According to HSE, monoclinic Be$_2$ZnCdTe$_4$ (space group Pc) (remark: without LO-TO splitting) has a highest Γ-point phonon frequency of 464 cm⁻¹.

At the B3PW91 level, FrCsBr2Cl2 (space group P-1) shows a theoretical energy gap of 3.76 eV.

According to HSE, monoclinic BaSrSnTe$_3$ (space group C2/m) (remark: doubtful: it includes the strain energy of another functional's geometry) has an energy relative to the composition-weighted average of Ba$_2$SnTe$_3$ and Sr$_2$SnTe$_3$ in their P$\bar{3}$m1 forms of 1.763 meV atom⁻¹.

According to GGA-PBEsol, rhombohedral Ti$_2$CS (space group R3m) (lattice parameters set to Hf$_2$CS values) (remark: doubtful) has a phonon-limited in-plane resistivity ρ$_{ab}$ at room temperature of 47.80 uOhm cm, a phonon contribution to the c-axis resistivity at room temperature of 96.37 uOhm cm, an EPC constant λ of 0.135 and a 300 K electron mean free path of 9.696 nm. Experimentally, unstrained Ti2CS (211 MAX phase, P63/mmc) has a resistivity of 52 μΩ cm (300 K). Experimentally, unstrained Ti2CS (MAX phase, P63/mmc) has a resistivity of 52 μΩ cm (300 K, residual resistivity ratio 2.3).

According to GGA-PBEsol, trigonal Th$_2$N$_2$Se (space group P$\bar{3}$m1) (under uniaxial strain of +1% in the [1$\bar{1}$00] direction) has an ε(0) of 21.5.

At the GGA-PBEsol level, rhombohedral CdAlAsSe (space group R3m) (remark: doubtful) shows a mean high-frequency relative permittivity of 8.902 and an isotropically averaged refractive index n(λ → ∞) of 2.984.

According to PET-MAD-S 1.6 (machine-learned potential), tetragonal CaSnSe$_2$ (space group P4/mmm) (remark: without LO-TO splitting) has a highest Γ-point phonon frequency of 175 cm⁻¹.

According to PET-OMAD-S (machine-learned potential), orthorhombic La$_6$Cu$_3$Ni (space group Amm2) (uniaxial [010] strain of +1%, laterally clamped) has an energy difference ΔE with respect to the unstrained lattice of 0.555 meV atom⁻¹ and a uniaxial tensile stress (negative in compression) of 0.688 GPa.